Q: What does r²SCAN+rVV10 give for a surface Pt atom (bonded to H and 9 Pt; level with the adsorbate-free surface's top heavy atom; one of 3 alike) beside the adsorbed product of the step Ru(dmbd)(CO)3 → C9H9O3Ru* + H* (Ru(dmbd)(CO)3 dissociates at a C-H bond of one of the diene's methyls; dmbd = 2,3-dimethylbutadiene) on clean Pt(111) (areal coverage of 0.94 per square nanometer) (remark: the program warned about the relaxation's electronic state; the product may have lower forms)?
A: The Pt–H bond length is 1.83 Å, the d_min(Pt–Pt) is 2.72 Å and the maximum Pt–Pt bond length is 2.85 Å.